Calculations on GaGe2Si [P1, #1] (P1 configuration, 62% heteroatomic pairs) with MS2 (remark: doubtful: it includes the strain energy of another functional's geometry) yield an energy relative to the P2 order of -6.274 meV/atom.